Simulation summary

single Mg atom adsorbed at the B step edge (triangular microfacet) of Al(111) / transition-state theory on PBEsol with r2SCAN+rVV10's prefactor (remark: the same calculation in r2SCAN+rVV10 missed its lab check on barriers) / rate constant k(25 °C) per path for hops along the step's lower edge: 1.7e+08 s⁻¹ / rate constant k(100 °C) per path for hops along the step's lower edge: 1.2e+09 s⁻¹ / rate constant k(250 °C) per path for hops along the step's lower edge: 1.2e+10 s⁻¹ / rate constant k(400 °C) per path for hops along the step's lower edge: 4.1e+10 s⁻¹
Rh-doped Σ5 (310)[001] symmetric tilt grain boundary of bcc Mo, one solute atom per 0.78 nm² / r²SCAN (remark: not checked against measurements) / energy change on moving the solute from a substitutional site in bulk Mo to its most stable site on either fracture surface: -1.52 eV
gaseous Hf2(NMe2)8 in the saturated vapor over solid Hf2(NMe2)8, molecular crystal, space group C2/c, 2 formula units per primitive cell / r2SCAN+rVV10//rev-vdW-DF2 (remark: the same calculation in rev-vdW-DF2 missed its lab check on differences between like compounds; melting and decomposition are ignored; a very soft mode may overstate the entropy and pressure) / molar fraction at a saturation vapour pressure of 1 Torr: 2.7e-10
zircon-type HfSiO4, nickel atom occupying a hafnium lattice site, net spin 3 μB at charge -1 and 2 μB at charge -2 / HISS / mass-weighted lattice relaxation ΔQ between the -1 and -2 charge states: 1.52 amu^½ Å / largest single-atom relaxation between charge states -1 and -2: 0.11 Å
the reaction SiH3N(CH3)2* → N(CH3)2* + SiH3* on Si-terminated TaSi2(10-12) precovered with 17.7 Ta per nm², 1.53 nm² cell / r2SCAN+rVV10//rev-vdW-DF2 (remark: the same calculation in rev-vdW-DF2 missed its lab check on clean surfaces' barriers; the layer has a lower arrangement that the search missed; the clean surface's value is doubtful; further bonds break past the saddle) / transition-state destabilisation relative to the clean surface, both energies referenced to the gas (positive = less stable): -2.35 eV
amorphous InGaZnO_x (In/Ga/Zn molar ratio 2/3/1), O atom (bonded to 1 In and 2 Ga; 3.78 Å from the defect) at interstitial H (charge -1; as H on metal; nearest metals Ga at 1.7 Å, In at 1.9 Å, Ga at 2.8 Å, Ga at 3.0 Å and Ga at 3.0 Å) / r²SCAN (remark: not checked against measurements; a learned potential made the glass; usually not the lowest form at this charge; without the cell's charged background, about 0.2 eV higher per unit of positive charge; with the core hole its sign may differ) / initial-state ΔBE(O 1s) vs. the O mean in the defect-free film: -0.27 eV / initial-state ΔBE(O 1s) vs. the same atom without the defect: 0.23 eV
TaN (#187), lithium atom occupying a tantalum lattice site, rich limits set by the pure elements or spontaneous vacancies, ignoring other compounds / optB86b-vdW on r2SCAN geometries (remark: not checked against measurements; a structure wasn't relaxed in its final electronic state) / heat of solution of bulk lithium at the Ta-rich limit: 2.25 eV / heat of solution of bulk lithium at the N-rich limit: -0.41 eV
reaction AlH3(N(CH3)3)* → AlH3* + N(CH3)3* on Al-terminated Al3Ti(110) precovered with 17.9 Ti per nm², 1.4 nm² cell / r2SCAN+rVV10//rev-vdW-DF2 (remark: the same calculation in rev-vdW-DF2 missed its lab check on clean surfaces' barriers; the surface itself rearranges; the program warned about an electronic state; further bonds break past the saddle) / transition-state energy relative to the gas-phase reactant: -3.62 eV / transition-state destabilisation relative to the clean surface, both energies referenced to the gas (positive = less stable): -2.65 eV
low quartz (SiO2), defect pair of a carbon atom occupying a silicon lattice site and a missing oxygen atom, net spin 1 μB at charge +1 and 0 μB at charge 0, in a metastable form at charge 0 / DD-r2SCAN (remark: one charge is never the lowest (negative U)) / (1+/0) thermodynamic transition level above the valence band edge: 5.23 eV / (1+/0) thermodynamic transition level below the conduction band edge: 5.35 eV
a bilayer of boron phosphide on WSSe (S-W-Se from the bottom) with its upper layer shifted 7/12 of the cell's long diagonal from AbA Ab stacking, sites lettered from the bottom, anions in capitals, strained to a common lattice, AbA Bc is at 1/3 / r2SCAN+rVV10 (remark: not checked against measurements) / energy relative to AbA Bc stacking: 36.95 meV per unit cell / perpendicular distance between facing atomic planes of neighbouring layers: 3.730 Å / potential step (top vacuum minus bottom vacuum): 801.8 mV
reaction Co(iPr-dad)2* → Co(iPr-dad)* + iPr-dad* on Si-terminated CoSi2(111) precovered with 16.1 Si per nm², 1.49 nm² cell, iPr-dad: 1,4-diisopropyl-1,4-diazabutadiene / harmonic transition-state theory on optB88-vdW//rev-vdW-DF2 (remark: the same calculation in rev-vdW-DF2 missed its lab check on clean surfaces' barriers; the surface itself rearranges; only an estimate, as no saddle converged; may be too fast, as any rise to the separated fragments isn't counted) / log10(k_f/s⁻¹) at 200 °C: -3.7 / log10(k_f/s⁻¹) at 300 °C: -0.9 / log10(k_f/s⁻¹) at 400 °C: 1.1 / reactive sticking coefficient at 300 °C (log10): -6.3
a-SiOC (9 at.% C, H-free, Si42C10O64 supercell), reaction Si-C + HBr → Si-Br + H-C of one molecule with one Si-C bond, lowest found in a search over such bonds / rev-vdW-DF2 on r2SCAN+rVV10 geometries (remark: barely checked against measurements; the glass is a bond-switching model; probably about 0.2 eV too low, to judge by coupled cluster on molecules; the molecule may have easier ways to react) / transition-state energy relative to the gas-phase molecule and pristine glass: 1.18 eV
amorphous Al2O3 on amorphous InGaZn4O7, O atom (bonded to 1 Ga at 1.82 Å, 1 Zn at 1.87 Å and 1 In at 2.11 Å; 3.9 Å from the defect's centre; 4.3 Å into the amorphous InGaZn4O7 from the interface) at C on O's site with added H (charge -1; 1.6 Å into the amorphous InGaZn4O7 from the interface) in a stack / HSE06 ΔSCF (remark: atoms' shifts narrowly missed their lab check; one small model of the interface) / O 1s core-level shift relative to the same atom in the defect-free structure: -0.28 eV
wurtzite Al0.67Sc0.33N(0001) film sandwiched between two Pt(111) electrodes under short-circuit boundary conditions, 8 cation planes thick, ordered alloy with zigzag chains of the rarer cation, fcc Pt strained to fit the film, abrupt single-domain model, polarized from bottom to top, with one added H atom in the layer of cation plane 2 from the bottom, one per 55 Å², neutral cell / PBEsol with a finer k-mesh on r2SCAN+rVV10 geometries (remark: not checked against measurements) / incorporation energy of the added H relative to H2 at 0 K, uncorrected: 0.18 eV
amorphous InGaZnO4 quenched at 270 K/ps, O atom (bonded to 1 Ga and 2 Zn; to 1 Ga and 3 Zn without the defect; 3.12 Å from the defect) at an O vacancy with one H 3.6 Å away (charge -1; as H on metal; the missing O was bonded to 2 In and 1 Ga; the metals nearest to the vacant site are Zn at 1.5 Å, In at 1.9 Å, Zn at 2.1 Å, Zn at 2.6 Å and Ga at 3.0 Å) / r²SCAN (remark: not checked against measurements; a learned potential made the glass; metals trap two of the electrons, and in HSE06 such forms are almost never as stable as charge +1; includes a lasting rearrangement of the glass; without the cell's charged background, about 0.2 eV higher per unit of positive charge; with the core hole its sign may differ) / initial-state ΔBE(O 1s) vs. the O mean in the defect-free film: -0.24 eV / initial-state ΔBE(O 1s) vs. the same atom without the defect: -0.42 eV
AlN(0001) with three F for every four top Al atoms, recoil ejection of AlF2 from the surface, kick along the outward normal to the group AlF2 as a whole with ligands that it shared with its neighbours, which has 3 Al-N and 2 F-Al bonds to the surface and whose Al lies 1.69 Å below the highest atom, 1.00 nm² cell at 0 K, one trajectory after a recoil of 18.94 eV / r2SCAN molecular dynamics / outward z-displacement of AlF2 at time 78.32 fs: 3.53 Å / outward z-displacement of AlF2 at time 100.63 fs: 4.03 Å
reaction SiF* → F* + Si* on Si-terminated ZrSi2(021) (axes c < a < b) / harmonic transition-state theory on RPBE//rev-vdW-DF2 / log10(k_f/s⁻¹) at 200 °C: -0.6 / log10(k_f/s⁻¹) at 300 °C: 1.7 / log10(k_f/s⁻¹) at 400 °C: 3.3 / log10(k_rev/s⁻¹) at 300 °C, per site at unit coverages: 3.2
otherwise unpassivated Ge(001)-(2×1), reaction NH2* → NH* + H* (decomposition of an adsorbed fragment; the group's H moves to a surface Ge atom that is two bonds from its site, and its N atom bonds to a surface Ge atom that is bonded to its site) at neighbouring atoms of two dimers in one row (Ge-NH2 and Ge-H), 2.56 nm² cell / rev-vdW-DF2//r2SCAN+rVV10 (remark: not checked against measurements; a state with two lone dangling bonds may have a lower, spin-polarized form; its electronic state is in doubt) / energy of reaction: 1.15 eV
hydroxylated (-111) surface of monoclinic HfO2 with 2.3 terminal and 2.3 bridging OH groups per nm², F atom (bonded to S; 2.6 Å above the adsorbate-free surface's top heavy atom) of intact adsorbed SF4, coverage 0.76 per nm² / r2SCAN+rVV10 (remark: partly dissociated, with a bond stretched by over 18%; at best metastable, as a reacted form is lower) / d(F–S): 1.60 Å
wz-CdSe (P6_3mc) with 2.78% Al substitution on the Cd sublattice, 4.9×10²⁰ cm⁻³, periodic array of neutral dopants, at the undoped r2SCAN+rVV10 lattice / r²SCAN (remark: the same calculation in HSE06 missed its lab check) / spin-orbit-induced relative change in m*_opt of the undoped host at equivalent rigid-band electron doping: 0.0 %
wurtzite ZnO (P63mc), Si on Zn's site next to a vacancy of Zn, charge 0, C1 symmetry / PBEsol at r2SCAN's lattice (remark: further local modes may be missing) / average distance between the defect Si atom and 4 neighboring O atoms: 1.669 Å
(Zn, Nb) co-doped SrZrO3 perovskite (1 Zn and 2 Nb on Zr sites per 8 f.u.), lowest arrangement found, stress-free, space group P-1, pseudocubic axes a ≤ b ≤ c / LDA (remark: the same calculation in r2SCAN+rVV10 missed its lab check) / frequency of the soft mode polarized along a: 159 cm^-1 / b-axis soft-mode frequency: 171 cm^-1 / frequency of the c-polarised soft phonon: 92 cm^-1 / Δε_soft/ε_ion along a: 0.10 / soft-mode fraction of the ionic dielectric tensor component ε_ion,bb: 0.11 / fraction of the c-axis ionic permittivity due to the soft mode: 0.12
gas-phase HI activation by CoCl2 through oxidative addition to yield CoHCl2I / PBE0-D3(BJ)//ωB97X-D3(BJ) (remark: the same calculation in ωB97M-V missed its lab check on transition metals' reaction enthalpies; spin-contaminated; a species has a lower, rearranged form) / reaction enthalpy ΔH_r (298 K): 132.1 kJ/mol
single Mn adatom on clean NiAl(110) / rev-vdW-DF2 (remark: the same calculation in r2SCAN+rVV10 missed its lab check on metal adatoms) / ΔE_ads from the free atom (negative = exothermic): -2.696 eV